{"formula": "LaAlV2O8", "sg": "P-3m1", "xc": "HSE06", "calculated smallest direct gap [eV]": 4.85, "calculated E_gap with SO coupling [eV]": 4.82}
{"formula": "(N2H6)Br2·2H2O", "sg": "#14", "xc": "HSE06", "calculated smallest direct gap [eV]": 5.85, "calculated E_gap with SO coupling [eV]": 5.75}
{"formula": "Ra2AmMoO6", "sg": "#69", "xc": "HSE06", "calculated smallest direct gap [eV]": 1.19}
{"formula": "Ag2ScAlTe4", "sg": "#82", "xc": "HSE06", "calculated smallest direct gap [eV]": 2.50, "calculated E_gap with SO coupling [eV]": 2.06, "calculated direct band gap with SOC [eV]": 2.36}
{"formula": "Rb2LiCrO4", "sg": "#70", "xc": "r2SCAN+U", "calculated smallest direct gap [eV]": 0.75}
{"formula": "Cu2ZnF8", "sg": "P4/mcc", "xc": "r2SCAN", "calculated smallest direct gap [eV]": 1.49}
{"formula": "CsScP2SeS6", "sg": "C2", "xc": "HSE06", "calculated smallest direct gap [eV]": 2.98, "calculated E_gap with SO coupling [eV]": 2.97}
{"formula": "Ni(NO3)2·2H2O", "sg": "#14", "xc": "HSE06", "calculated smallest direct gap [eV]": 5.15}
{"formula": "RuOsP4", "sg": "#10", "xc": "r2SCAN", "calculated smallest direct gap [eV]": 1.20, "calculated E_gap with SO coupling [eV]": 0.75}
{"formula": "Ba3CoTc2O9", "sg": "#12", "xc": "HSE06", "calculated smallest direct gap [eV]": 1.25}
{"formula": "CaMnOSe", "sg": "#36", "xc": "HSE06", "calculated smallest direct gap [eV]": 3.26}
{"formula": "Fr2KErCl6", "sg": "#225", "xc": "HSE06", "remark": "4f levels left out", "calculated smallest direct gap [eV]": 6.42, "calculated E_gap with SO coupling [eV]": 6.39, "calculated direct band gap with SOC [eV]": 6.39}
{"formula": "Ba14Sn3As12", "sg": "#146", "xc": "r2SCAN+rVV10", "calculated smallest direct gap [eV]": 1.25, "calculated E_gap with SO coupling [eV]": 1.16}
{"formula": "Tm2Te5O13", "sg": "#2", "xc": "HSE06", "remark": "4f levels left out", "calculated smallest direct gap [eV]": 4.29, "calculated E_gap with SO coupling [eV]": 4.13, "calculated direct band gap with SOC [eV]": 4.25}
{"formula": "C18H15NO6", "sg": "#2", "xc": "HSE06", "calculated smallest direct gap [eV]": 3.65, "calculated E_gap with SO coupling [eV]": 3.65}
{"formula": "CsRb2Mo3F12", "sg": "#166", "xc": "HSE06", "calculated smallest direct gap [eV]": 3.85}